Calculated properties

Task: estimate the DFT-LDA result for the (11-20) surface plane of molybdenum monophosphide [P-6m2] (4.8 Å thick).
Answer: work function 4.99 eV

Task: estimate the DFT (PBE) result for the (001) surface plane of platinum (6.0 Å thick).
Answer: density of states within about 0.2 eV of the Fermi level 1.911 states/eV per atom

Q: What does DFT-LDA give for a two-dimensional crystal of PbBrI [P3m1] (4 layers thick) (remark: doubtful)?
A: The electron affinity is 4.97 eV.

Q: What does PW91 give for the (100) surface plane of Ni3Fe [I4/mmm] (5.2 Å thick)?
A: The work function is 4.52 eV.

Task: estimate the LDA+SOC result for GaAlNAs [P3m1].
Answer: density of states within about 0.2 eV of the Fermi level 0.145 states/eV per atom

Q: What does DFT (r2SCAN) give for Ge at the N position (next to 4 In) in In2AlN3 [P3m1] (16.7% Ge substitution) (remark: doubtful)?
A: The net spin moment of the cell is 0.210 μB and the largest spin moment on one atom is 0.043 μB.

Q: What does DFT (PBEsol) give for the (001) surface plane of HfNbN2 [Pmmn] (10.5 Å thick)?
A: The mean distance to the nearest neighbour is 2.176 Å, the distance between the film's outermost nuclei is 9.193 Å and the shortest distance between two atoms is 2.147 Å.

Task: estimate the DFT (r2SCAN) result for La4Ag8Mg3In [Pm-3m].
Answer: density 7.060 g/cm³, mean distance to the nearest neighbour 3.115 Å, lattice constant a 7.229 Å, mean distance from In to its 8 nearest neighbours 3.161 Å and mean distance from Mg to its 8 nearest neighbours 3.120 Å

Task: estimate the DFT (PBE) result for the (10-11) surface of GeBi2S2Te2 [R-3m] (10.6 Å film).
Answer: surface energy 0.07 J/m²

Q: What does DFT (PBEsol) give for C at the N position (next to 1 Al, 1 Ga and 2 In) in InGa2Al3N6 [Cm] (1 out of 18)?
A: The largest spin moment on one atom is 0.266 μB.

Task: estimate the SCAN result for a neutral Si-site vacancy in Be2GeSiAs4 [I-4] (relative to the pure elements, supercell of 40 atoms) (remark: doubtful: it includes the strain energy of another functional's geometry).
Answer: formation energy 4.06 eV

Q: What does DFT (r2SCAN) give for the (111) surface plane of FeCo3 [Pm-3m] (6.0 Å thick)?
A: The net magnetic moment is 2.09 μB per atom.

Task: estimate the MACE-MPA-0 (machine-learned potential) result for Ca3CO [Pm-3m].
Answer: volume 19.3 Å³ per atom

Task: estimate the PBE+D3(BJ) result for a slab model of the (110) surface of lithium zinc phosphide (t ≈ 14 Å, outermost Li atoms replaced with In).
Answer: electron affinity 3.04 eV

Task: estimate the PET-OMAD-S (machine-learned potential) result for W at the Zr position in Zr3O [P6322] (1 out of 18).
Answer: substitution energy 2.09 eV

Q: What does DFT (PBEsol) give for a two-dimensional crystal of ordered GaSe0.5S0.5 (remark: doubtful)?
A: The ionization potential is 5.93 eV.

Q: What does DFT (PBEsol) give for In2GeSiO7 [Cm]?
A: The lattice constant a is 6.590 Å, the lattice constant b is 8.767 Å and the lattice constant c is 4.846 Å.

Task: estimate the DFT (PBE) result for the (001) surface plane of rock salt cadmium monosulfide [Fm-3m] (16.2 Å thick).
Answer: electron affinity 4.86 eV
Measurements on CdS (P63mc) find an electron affinity of 4.5 eV.

Task: estimate the PBE+D3(BJ) result for W2MoS4Se2 [Cm].
Answer: mean spacing of the layers 6.137 Å

Task: estimate the PET-OMAD-S+D3(BJ) (machine-learned potential) result for Zn3GaBN4 [Cc].
Answer: elastic Debye temperature 353.8 K

Q: What does DFT (PBEsol) give for a slab model of the (001) surface of CaBi2 (t ≈ 9 Å, outermost Ca atoms replaced with La)?
A: The work function is 3.55 eV.

Q: What does MACE-MPA-0 (machine-learned potential) give for CSi5 [C2/m]?
A: The volume is 16.9 Å³ per atom.

Q: What does PET-OMat-S+D3(BJ) (machine-learned potential) give for Sr4Se3S [Pm-3m]?
A: The shear modulus (Hill average) is 30.24 GPa, the Young's modulus (Hill average) is 74.47 GPa, the highest zone-centre vibration of the computed cell is 169.7 cm⁻¹, the energy of mixing from SrSe and SrS in the Fm-3m structure is 10.68 meV/atom, the Poisson's ratio (Hill average) is 0.231 and the longitudinal speed of sound in a polycrystal is 4.442 km/s.

Task: estimate the WC result for P at the Se position in bismuth oxyselenide [I4/mmm] (1 out of 5) (remark: doubtful).
Answer: net spin moment of the cell 1 μB